Calculated properties

compound	symmetry	system	functional	remark	result
Li4TaBiNb2O12	R3	-	r2SCAN+D3(BJ)	doubtful	hole mass (harmonic mean over directions) 2.398 m_e
MgCdZn4O6	P2/m	+1.6% biaxial strain in the (001) plane, other dimensions held	DFT (PBE)	doubtful	hole mass (harmonic mean over directions) 0.762 m_e
Rb2PdC2	P-3m1	-	rSCAN	doubtful	hole mass (harmonic mean over directions) 0.690 m_e
TiPtS4	P2/m	-	r2SCAN+rVV10	-	hole mass (harmonic mean over directions) 0.572 m_e
Sn2GeSiO8	P2/m	-	DFT (PBEsol)	-	hole mass (harmonic mean over directions) 1.360 m_e; shear modulus (Hill average) 115.3 GPa; Young's modulus (Hill average) 295.3 GPa
Ruddlesden–Popper Sr3Ti2O7	-	uniaxial strain ε = -2.4% along [110]	optB88-vdW	-	hole mass (harmonic mean over directions) 1.451 m_e
Mg2Cd4S3Se3	P3m1	pressure: 6 GPa	WC	-	hole mass (harmonic mean over directions) 0.375 m_e
PbGeO2	P4/nmm	-	DFT (r2SCAN)	doubtful	hole mass (harmonic mean over directions) 1.151 m_e
cubic lanthanum oxide	Ia-3	-	DFT (PBE)	doubtful	hole mass (harmonic mean over directions) 1.774 m_e
ScCa2TaO6	Pmm2	-	r2SCAN+rVV10	doubtful	hole mass (harmonic mean over directions) 1.519 m_e
Sn2Ge2SeS2Te	Pm	uniaxial strain ε = -1.6% along [001]	DFT-LDA	doubtful: the k-points may have missed a band edge, or a crossing of bands	hole mass (harmonic mean over directions) 0.512 m_e
W3MoSe8	Pmm2	+1.5% biaxial strain parallel to (010)	GFN1-xTB (tight binding)	-	hole mass (harmonic mean over directions) 0.672 m_e; energy relative to the unstrained cell 5.041 meV/atom; mean in-plane stress, positive in tension 2.724 GPa
MgHg3Zn2S6	P3m1	-	GLLB-SC	-	hole mass (harmonic mean over directions) 0.373 m_e
CsInS3	P21/c	-	DFT (PBE)	-	hole mass (harmonic mean over directions) 1.861 m_e
alpha-silicon nitride	-	uniaxial strain ε = -2.4% along [0001]	GFN1-xTB (tight binding)	doubtful	hole mass (harmonic mean over directions) 2.547 m_e
cubic strontium hafnate	Pm-3m	-	DFT-LDA	doubtful	hole mass (harmonic mean over directions) 1.215 m_e
CdZn4O5	I-4m2	-	DFT (r2SCAN)	-	hole mass (harmonic mean over directions) 0.412 m_e
WSSe	P-3m1	[11-20] axis strained by +2%, remaining dimensions unchanged	PBE+D3(BJ)	-	hole mass (harmonic mean over directions) 0.710 m_e; energy relative to the unstrained cell 4.833 meV/atom; uniaxial stress, positive in tension 4.162 GPa
Li8HfO6	R-3	+2% biaxial strain parallel to (0001)	GLLB-SC	-	hole mass (harmonic mean over directions) 1.401 m_e
cubic aluminum fluoride	-	-1% biaxial strain parallel to (001)	DFT (PBEsol)	doubtful	hole mass (harmonic mean over directions) 2.222 m_e
K4PbTe3	I4/mcm	-	DFT (PBEsol)	-	hole mass (harmonic mean over directions) 0.204 m_e
Sc4Y3N7	C2/m	-	DFT (r2SCAN)	-	hole mass (harmonic mean over directions) 0.371 m_e
MgZnH3F	Amm2	-	DFT (PBE)	-	hole mass (harmonic mean over directions) 0.657 m_e
Mg4S2SeTe	P3m1	-	DFT (PBEsol)	-	hole mass (harmonic mean over directions) 0.470 m_e